BaSr2Au6, (10-10) surface slab, about 7 Å thick ({11-20} on the underlying hexagonal axes), with Ag for the outermost Au by r2SCAN meta-GGA -> DOS within ~0.2 eV of EF 0.302 states/eV per atom
(100) Y3CuO surface (No. 63), 3.6 Å film by DFT (PBEsol) -> DOS within ~0.4 eV of EF 0.890 states/eV per atom
Ba7Ca (No. 225), neutral barium antisite on the calcium site (BaCa), 32-atom cell by DFT (PBEsol) -> DOS within ~0.4 eV of EF 1.669 states/eV per atom
(101) Ca5Mg4Y surface (No. 123), 15.2 Å film by HSE12s -> calculated band-gap energy 0.00 eV
Ta2Nb2Mn (No. 139), titanium replacing tantalum (TiTa), 1 in 10 by r2SCAN meta-GGA -> substitution energy 0.10 eV
Ag2AuIn (No. 225) by r2SCAN meta-GGA -> DOS within ~0.4 eV of EF 0.256 states/eV per atom
LaPt4CuGa2 (No. 166) by rev-vdW-DF2 (remark: doubtful: it includes the strain energy of another functional's geometry) -> formation energy per atom -0.67 eV atom⁻¹
ScAgZnAl (No. 216) by SevenNet-0 (machine-learned potential) -> formation energy per atom -0.35 eV atom⁻¹
K4Pt2TeSe3 (No. 8) by r2SCAN meta-GGA -> formation energy per atom -1.04 eV atom⁻¹
YMo2W2Cu3O12 (No. 12) by HSE03 (remark: doubtful: differences from other cells or methods may come from unequal k-meshes, smearings or other settings) -> highest spin magnetic moment among all atomic sites 1.561 μB
Co2PdNi (No. 119) by DFT (PBEsol) -> formation energy per atom 0.07 eV atom⁻¹
Co2Pt, (110) surface slab, about 7 Å thick ({100} on the underlying cubic axes), with Ni for the outermost Co by BEEF-vdW -> DOS within ~0.2 eV of EF 1.402 states/eV per atom, spin polarization near the Fermi level -62.38 %, highest spin magnetic moment among all atomic sites 1.872 μB